crystal & symmetry & system & functional & remark & work function [eV] \\
\hline
Au4InSnSb2 (1 0 0) surface & I4/mmm & 8.5 Å thick layer & optB88-vdW & - & 4.65 \\
γ′-Ni3Al (3 1 1) surface & Pm-3m & 4.2 Å thick layer & vdW-DF2 & - & 4.95 \\
MnGaAl2 & I4/mmm & (100) surface, 5.6 Å film & DFT (r2SCAN) & - & 4.59 \\
Ca2Zn3Ge (0 1 0) surface & Pmc21 & 7.7 Å thick layer & DFT-PBEsol & - & 2.76 \\
Ti2Nb (0 0 1) surface & I4/mmm & 17.5 Å thick layer & DFT-PBEsol & - & 3.43 \\
VMo & Pmmn & (100) surface, 9.2 Å film & HISS & - & 4.01 \\
PtCu2Al2 (11-20) surface & P3m1 & 4.1 Å thick layer & r2SCAN+SOC & - & 4.53 \\
BaLaPd2Ga2 & - & (11-20)-oriented slab, ≈9 Å thick, Ga → Pb substitution at the outermost Ga sites & GAM & - & 3.43 \\
W2Mo3S9Se & - & N substituting for S (site 8 of 9) in a sheet, 11.1% N & hybrid DFT (HSE06) & doubtful & 5.95 \\
BaAu2InSn (1 1 0) surface & P4/nmm & 9.8 Å thick layer & WC & - & 3.40 \\
FeRhNi2 (1 0 0) surface & I4/mmm & 3.6 Å thick layer & PBEsol+SOC & - & 4.81 \\
Ni3GeSi & - & (11-20)-oriented slab, thickness t ≈ 8 Å (ordered-cell indices), Ti substitution at the outermost Ge sites & HSEsol & - & 4.96 \\
Mg3Pd4Al2 (0001) surface & P-3m1 & 8.4 Å thick layer & HSE03 & - & 3.25 \\
IrRh2CoAl4 (10-10) surface & R-3m & 3.6 Å thick layer & DFT (r2SCAN) & - & 4.32 \\
Co2AlGe2 & - & (0001)-oriented slab, with a thickness of about 9 Å, orientation given in the ordered crystal's own axes & hybrid DFT (HSE06) & doubtful & 4.81 \\
KVSe2 & P63/mmc & (11-20) surface, 3.5 Å film & PBEsol+SOC & doubtful: the cells may differ in a second way, such as a distortion that only some of them made, so their differences needn't come from the stated change & 3.51 \\
Zr2CS MAX phase (11-20) surface & P63/mmc & 8.5 Å thick layer & DFT (r2SCAN) & - & 3.12 \\
NbCuAl & I4mm & (100) surface, 7.2 Å film & HISS & - & 3.90 \\
Sr4Sb2N (1 0 0) surface & I4/mmm & 5.0 Å thick layer & hybrid DFT (HSE06) & - & 3.60 \\
TaNb2Si2 (1 0 0) surface & P4/mbm & 6.7 Å thick layer & DFT-PBEsol & - & 4.39 \\
V3W5 & P4/mmm & (110) surface, 10.9 Å film & DFT-PBEsol & - & 4.88 \\
SrCa2Zn3 (1 0 1) surface & P4/mmm & 10.5 Å thick layer & optB88-vdW & - & 3.11 \\
Hf5Rh4Cu (1 1 0) surface & P4/mmm & 6.9 Å thick layer & DFT-PBEsol & - & 4.13 \\
CoAg3Cu2 & C2/m & (100) surface, 8.2 Å film & DFT-PBEsol & - & 4.47 \\